Calculated properties

Crystal & Symmetry & Method & Remark & Largest local moment [μ_B] & μ0M [T] & abs((N_↑ − N_↓)/(N_↑ + N_↓)) at EF [%] & Energy by which FM order is favored over the best competing order [meV per magnetic atom] \\
\hline
N2Sc4Zr & P-3m1, #164 & DFT (r2SCAN) & the magnetic order is undecided & 0.43 & 0.06 & 18 & 0.0 \\